Calculated properties

With ωB97M-V//ωB97X-D3(BJ), we obtain for the gas-phase dissociation Si(OMe)3(OPh)⁺ → Si(OMe)3 + OPh⁺ (remark: not checked against measurements) a dissociation energy at 0 K of 5.33 eV.